Compound	Space group	System	Method	Remark	Result
HfZrO4	Pc	Mg on Hf's site next to Ta on Hf's site, polar orthorhombic phase, Hf and Zr in alternate (001) planes, charge -2, spin 1/2, about C1 symmetry, nucleus: Mg with 6 O at 2.07 to 2.30 Å, part of the defect, 3.59 Å from the atom with the most spin	DD-PBE0 on HSE06 geometries	-	integrated spin magnetization in the atom's Voronoi volume 0.000 electrons
diamond cubic Si	Fd-3m	Au on Si's site next to interstitial vanadium (V, which isn't a vacancy), charge -1, spin 3/2, about C3v symmetry, nucleus: Si with 3 Si at 2.34 to 2.35 Å, 1 Au at 2.46 Å and 1 V at 2.72 Å, 2.72 Å from the atom with the most spin, mean of 3 alike	hybrid DFT (HSE06)	sensitive to the k-mesh	integrated spin magnetization in the atom's Voronoi volume -0.002 electrons; integrated s spin density inside the atomic PAW sphere -0.008 electrons; p-projected spin magnetization within the atom's PAW sphere -0.008 electrons; d-projected spin magnetization within the atom's PAW sphere 0.003 electrons